the study of a defect (r²SCAN, against HSE06's band edges) gives the As_S defect in Cu2CdGeTeS3 (Cm) a defect's formation energy in mid-gap, under the growth that favours it of 0.89 eV and a defect's formation energy in mid-gap on its cheapest site, under the growth that favours it of 0.89 eV.

the study of a defect (r²SCAN+rVV10, against HSE06's band edges) predicts that P on S's site in NaDyS2 (R-3m) has a defect's formation energy in mid-gap, under the growth that favours it of 1.28 eV.

the study of a defect (r²SCAN+rVV10, against HSE06's band edges) gives the Ni_Te defect in Te3SeO8 (P-1) a defect's formation energy in mid-gap, under the growth that favours it of 0.83 eV.

the study of a defect (r²SCAN, against HSE06's band edges) gives the Ag_i defect in Ruddlesden–Popper Sr4Ti3O10 a defect's formation energy in mid-gap, under the growth that favours it of 3.36 eV and an interstitial's formation energy in mid-gap, from its element of 3.36 eV.

the study of a defect (r²SCAN+rVV10, against HSE06's band edges) gives the Cl_i defect in dehydroxylated pyrophyllite (Al2Si4O11) (P-1) a defect's formation energy in mid-gap, under the growth that favours it of 0.71 eV and an interstitial's formation energy in mid-gap, from its element of -0.49 eV.

the study of a defect (r²SCAN, against HSE06's band edges, with one trapped carrier's self-interaction removed) gives the Al_Ge defect in Sn7GeO16 (Immm) a defect's formation energy in mid-gap, under the growth that favours it of 1.23 eV.

the study of a defect (r²SCAN+rVV10, against HSE06's band edges) gives the Sb_Se defect in Sc2GeSe4 (Fd-3m) a defect's formation energy in mid-gap, under the growth that favours it of 1.32 eV.

the study of a defect (r²SCAN, against HSE06's band edges, with one trapped carrier's self-interaction removed) predicts that Pb on Bi's site in LuBi3O6 (R-3) has a defect's formation energy in mid-gap, under the growth that favours it of -0.09 eV.

the study of a defect (r²SCAN, against HSE06's band edges) gives the Si_i defect in ZnHfN2 (P3m1) a defect's formation energy in mid-gap, under the growth that favours it of 4.11 eV and an interstitial's formation energy in mid-gap, from its element of 1.22 eV.

the study of a defect (r²SCAN, against HSE06's band edges, with one trapped carrier's self-interaction removed) predicts that the Li_i defect in Pb5Zr2Ti3O15 (PZT 40/60) (Pmm2) has a defect's formation energy in mid-gap, under the growth that favours it of 0.63 eV and an interstitial's formation energy in mid-gap, from its element of -1.63 eV.

the study of a defect (r²SCAN, against HSE06's band edges, with one trapped carrier's self-interaction removed) predicts that the H_i defect in K2Te2 (potassium ditelluride) (P63/mmc) has a defect's formation energy in mid-gap, under the growth that favours it of 1.42 eV.

the study of a defect (r²SCAN+rVV10, against HSE06's band edges) predicts that the Li_i defect in Ag2HgGeTe2S2 (C2) has a defect's formation energy in mid-gap, under the growth that favours it of 0.49 eV and an interstitial's formation energy in mid-gap, from its element of -1.69 eV.